With r2SCAN, we obtain for diffusion of the interstitial Cu along the Σ13 (31-40) twin boundary in WC-type TaN (remark: not checked against measurements; a path might leave an antisite behind) a minimum migration barrier over directions, relative to the bulk value of -2.02 eV and a migration barrier in the easiest direction minus the bulk's, plus the segregation energy of -7.69 eV.